DFT results

formula  symmetry  method  result
MoTlH2Br8  P-1, #2  r2SCAN+U+rVV10  Bader volume averaged over Tl sites 25.7 Å3; Bader volume averaged over Mo sites 13.8 Å3; Bader volume averaged over H sites 5.0 Å3; Bader volume averaged over Br sites 35.9 Å3
TaCa2Na3Se6  C2/m, #12  r2SCAN+rVV10  modulus of the tantalum nuclear quadrupole coupling e²Qq/h 391 MHz; frequency of the uppermost Ta NQR line 82.3 MHz